Simulation summary

With GGA-PBEsol, we obtain for Al2 In1 N4 Sc1 [P3m1] an ε(0) of 11.3. Calculations on yttrium orthoscandate [P3m1] with GGA-PBEsol yield an ε(0) of 21.7. When YScO3 (amorphous) is measured, the static permittivity is 17 (film).